Computed values

compound & space group & system & method & remark & Se 3d binding energy shift with respect to the pristine bulk [eV] \\
\hline
2H-WSe2 & P63/mmc & O on Se's site, 2H polytype, at the measured lattice, charge 0, atom: Se with 3 W at 2.52 to 2.53 Å, 4.2 Å from the defect & PBEsol ΔSCF on r²SCAN geometries & such values missed their lab check, which had only other elements & 0.06 \\